DFT results

Task: estimate the PBEsol result for cubic ordered Hf₀.₅Zr₀.₅Fe₂ (F4̄3m).
Answer: volume 14 Å³/atom